Calculated properties

- Pb2SnTiO6 (I4/m): DFT-PBE volume 13.2 Å³/atom
- HfMoN2 (P-3m1), -2% biaxial strain in the (10-10) plane: MACE-MPA-0 (machine-learned potential) volume 11.1 Å³/atom